DFT results

LDA gives C8H8Br4 (P2_1/c, no. 14) (+2.25% equibiaxial strain in (001), other strain components zero) a calculated band gap of 3.4 eV. r2SCAN0 predicts that ordered HgBe2Se1.5Te1.5 (P3m1, no. 156) has a calculated band gap of 1.5 eV.